Calculated properties

We ran B3LYP-D4/C-PCM with no outer waters on the aqueous species Sb(HPO4)(OH)2(H2O)⁻ (seesaw, singlet, ligand bound by 1 phosphoryl O, protonated at phosphoryl O; ligand, in any protonation state: phosphate) and found that its bond length from Sb to the ligand's phosphoryl O is 2.096 Å, its shortest distance from Sb to a coordinated hydroxide oxygen is 1.996 Å, its length of the longest antimony–hydroxide bond is 2.045 Å and its Sb–OH₂ distance is 2.617 Å.